Simulation summary

Within PBEsol+DMFT, Mn2VAl3 intermetallic (P4/mmm) is found to have a maximum long-time d-shell magnetic moment in the paramagnetic phase of 2.352 μB and a maximum instantaneous local moment of a d shell of 2.819 μB.

Cs2RbMg3H9 (cesium rubidium magnesium hydride) (R-3m) was studied in DFT-PBEsol, where its static relative permittivity equals 8.4.

Within DFT-HSE06, Ga3AlPAs3 (P3m1) ((0001) biaxial strain, ε = -1%) is found to have a min. optical phonon freq. at Γ (imag. as negative) of 52.86 cm⁻¹.

Mg2Zn3SSe4 (R3m) ((10-10) biaxial strain, ε = +0.8%) was studied in DFT-PBEsol, where its computed bandgap equals 1.45 eV.

SrNi2B2N (I4/mmm) was studied in DFT-PBEsol, where its heat of formation equals -0.64 eV/atom.

SrTiF6 (strontium titanium fluoride) (R-3m) ((0001) biaxial strain, ε = -1.5%) was studied in DFT-PBEsol, where its computed bandgap equals 4.36 eV.

Within DFT-PBEsol, Rb3CuI2 (rubidium copper iodide) (Immm) is found to have a directionally averaged hole effective mass (harmonic mean) of 2.052 m_e, a polycrystalline shear modulus in the Voigt-Reuss-Hill approximation of 4.79 GPa, a Young's modulus (Voigt–Reuss–Hill average) of 12.36 GPa, a Poisson's ratio (Hill) of 0.290 and a longitudinal sound velocity v_l (polycrystalline) of 2.179 km s⁻¹.

Within DFT-PBEsol, MoRh2Cu intermetallic (I4/mmm) (remark: doubtful: it relaxed to a cell whose proportions differ from the given one's by over 8%) is found to have a DOS within ~0.4 eV of E_F of 0.637 states/eV per atom and a highest Gamma-point phonon wavenumber of the calculated cell of 255.5 cm⁻¹.

ScAsO4 (I41/a) was studied in DFT-r2SCAN, where its electron effective mass m* equals 0.96 m_e.

Li2Sr2PSb (P-6m2) (on the lattice of Li2Sr2PAs) was studied in DFT-HSE06, where its computed bandgap equals 1.44 eV.

KAuCl2 (potassium gold chloride) (R-3m) was studied in DFT-PBEsol, where its cell volume per atom equals 37.7 Å³/atom.

NbAlC (P4/nmm) was studied in WC, where its DOS within ~0.2 eV of E_F equals 0.461 states/eV per atom.

Within LAK, Ba3TiZr2O9 (barium titanium zirconium oxide) (P-3m1) (remark: doubtful: it includes the strain energy of another functional's geometry) is found to have a heat of formation of -3.59 eV/atom.

TiNb2Si2C5 (P3m1) (cell parameters taken from ZrNb2Si2C5) was studied in DFT-HSE06, where its DOS within ~0.2 eV of E_F equals 0.328 states/eV per atom.

Within DFT-PBEsol, Zn4S2SeTe (C2/m) is found to have a heat of formation of -0.39 eV/atom.

Rb2KTeF (P4/mmm) was studied in DFT-r2SCAN, where its mass density equals 3.671 g/cm^3, its mean nearest-neighbour distance equals 2.937 Å, its average distance d_avg from Rb to the 2 nearest atoms equals 2.742 Å and its average distance d_avg from K to the 2 nearest atoms equals 2.682 Å.

Cd4Zn3S6Se (R3m) ((0001) biaxial strain, ε = -1%) was studied in DFT-r2SCAN (remark: without LO-TO splitting), where its highest phonon wavenumber at q = 0 (without LO–TO splitting) equals 338 cm⁻¹.

CsNdS2 (cesium neodymium sulfide) (P6_3/mmc) was studied in Hartree-Fock, where its cell volume per atom equals 34.7 Å³/atom.

Within SevenNet-l3i5+D3(BJ) (machine-learned potential), CsSbO2 (C2/c) (remark: doubtful: it relaxed to a cell whose proportions differ from the given one's by over 8%) is found to have a heat of formation of -1.58 eV/atom.

Within rVV10, orthorhombic SnSe (Pnma) (under uniaxial strain of +1.6% in the [100] direction, other dimensions fixed) is found to have a min. optical phonon freq. at Γ (imag. as negative) of 20.77 cm⁻¹.

CaLa2Te3 (calcium lanthanum telluride) (P-3m1) (under +3.6% shear between [0001] and [1-100]) was studied in r2SCAN+SOC, where its DOS within ~0.2 eV of E_F equals 0.448 states/eV per atom, its energy relative to the unstrained structure equals 5.706 meV per atom and its shear stress τ equals 1.519 GPa.

Within DFT-r2SCAN, Cd2SnSiP4 (I-4) ((110) biaxial strain, ε = -1.2%) (remark: without LO-TO splitting) is found to have a highest phonon wavenumber at q = 0 (without LO–TO splitting) of 469 cm⁻¹.

Within DFT (LDA), B2PSb (R3m) is found to have a computed bandgap of 0.28 eV.

Within DFT-r2SCAN, In4Ga2P3Bi3 (Pmm2) is found to have a heat of formation of -0.15 eV/atom.